Formula & System & Method & Remark & Onset of the O K-edge absorption (where the cross-section reaches 0.25 Mb, with 1 eV broadening, calibrated to ZnO's measured peak, mean over 64 sites) [eV] & Onset of the O K-edge absorption (where the cross-section reaches 0.25 Mb, with 1 eV broadening, calibrated to ZnO's measured peak, lowest of 64 sites) [eV] & Onset of the O K-edge absorption (where the cross-section reaches 0.25 Mb, with 1 eV broadening, calibrated to ZnO's measured peak, highest of 64 sites) [eV] & Scatter (1σ) of the onset of the O K-edge absorption (over 64 sites) [eV] & Onset of the O K-edge absorption (where the cross-section reaches 0.25 Mb, with 1 eV broadening, calibrated to ZnO's measured peak, mean over the 3 sites where it's bonded to 2 Ga and 1 Zn) [eV] & Onset of the O K-edge absorption (where the cross-section reaches 0.25 Mb, with 1 eV broadening, calibrated to ZnO's measured peak, mean over the 6 sites where it's bonded to 1 Ga and 2 Zn) [eV] \\
\hline
amorphous InGaZnO4 & O atom (of those within 4 Å) whose 1s level changes most at an O vacancy (charge 0) & LAK with a full core hole on r2SCAN geometries & such values missed their lab check; a learned potential made the glass; some sites may ionize in a larger cell; some sites include a lasting rearrangement of the glass & 531.72 & 530.59 & 532.79 & 0.49 & 532.49 & 531.85 \\